Calculated properties

Compound & Space group & Case & Theory & Remark & Result \\
\hline
Ti2TaBi & - & (110) film, about 12 Å thick, with P for the outermost Bi & HSE12s & - & near-Fermi-level density of states (DOS, window half-width ≈ 0.2 eV) 0.640 states/eV per atom \\
Cu$_3$Ir & P4/nmm, #129 & - & r2SCAN & - & near-Fermi-level density of states (DOS, window half-width ≈ 0.2 eV) 0.390 states/eV per atom \\
AuBaO$_2$ & P6$_3$/mmc, #194 & - & HSE06 & doubtful: a missing or small moment may come from starting with too little spin, or none & near-Fermi-level density of states (DOS, window half-width ≈ 0.2 eV) 1.433 states/eV per atom \\
(10-10)-oriented Co$_3$Ta$_2$Si surface & P6$_3$/mmc, #194 & t$_{film}$ = 8.3 Å & HSE06 & - & near-Fermi-level density of states (DOS, window half-width ≈ 0.2 eV) 0.630 states/eV per atom \\
Co$_5$Cr & - & (100) thin film, ~7 Å slab cut parallel to the {110} planes of the cubic parent structure & BEEF-vdW & doubtful & near-Fermi-level density of states (DOS, window half-width ≈ 0.2 eV) 1.330 states/eV per atom; degree of spin polarisation around E$_F$ -49.73 %; largest on-site spin moment 1.576 μ_B \\
Hf4VN4 & I4/m & (110) surface, 19.5 Å film & r²SCAN+SOC & - & near-Fermi-level density of states (DOS, window half-width ≈ 0.2 eV) 0.401 states/eV per atom \\
MnPdNiGa & I-4m2 & - & r²SCAN+rVV10 & - & near-Fermi-level density of states (DOS, window half-width ≈ 0.2 eV) 0.385 states/eV per atom; ⟨v$_F$⟩ 6.447 10⁵ m/s; degree of spin polarisation around E$_F$ -0.73 %; largest on-site spin moment 3.904 μ_B \\
ZrTaC2 & C2/m & (010) surface, 4.8 Å film & BLYP & - & near-Fermi-level density of states (DOS, window half-width ≈ 0.2 eV) 0.457 states/eV per atom \\
W$_2$NbS$_5$Te & Cm, #8 & - & LDA & - & near-Fermi-level density of states (DOS, window half-width ≈ 0.2 eV) 0.364 states/eV per atom \\
(001)-oriented Cu$_3$Ag surface & Imma, #74 & t$_{film}$ = 14.8 Å & HSE06 & doubtful & near-Fermi-level density of states (DOS, window half-width ≈ 0.2 eV) 0.222 states/eV per atom \\
FeSc$_2$Mg & P4/mmm, #123 & - & LDA & - & near-Fermi-level density of states (DOS, window half-width ≈ 0.2 eV) 0.525 states/eV per atom \\
(11-20)-oriented InBaTeO$_6$ surface & P312, #149 & t$_{film}$ = 10.9 Å & LDA & - & near-Fermi-level density of states (DOS, window half-width ≈ 0.2 eV) 1.184 states/eV per atom \\
(010)-oriented In$_5$Se surface & Cm, #8 & t$_{film}$ = 3.8 Å & LDA & doubtful: the cells may differ in a second way, such as a distortion that only some of them made, so their differences needn't come from the stated change & near-Fermi-level density of states (DOS, window half-width ≈ 0.2 eV) 0.620 states/eV per atom \\
SrZn2Al2 & - & (100) film, about 8 Å thick (on the ordered crystal's own axes), with Ga for the outermost Al & PBEsol & doubtful & near-Fermi-level density of states (DOS, window half-width ≈ 0.2 eV) 0.466 states/eV per atom \\
Ti$_4$GeC$_2$Bi & P-6m2, #187 & - & PBEsol & - & near-Fermi-level density of states (DOS, window half-width ≈ 0.2 eV) 0.570 states/eV per atom; VRH shear modulus G 81.30 GPa; modulus of elasticity (Hill average) 204.3 GPa; C11 263.1 GPa; C12 107.7 GPa; C13 74.03 GPa \\
(001)-oriented Zn$_2$Ti$_3$N surface & P4$_1$32, #213 & t$_{film}$ = 6.8 Å & PBEsol & - & near-Fermi-level density of states (DOS, window half-width ≈ 0.2 eV) 1.016 states/eV per atom \\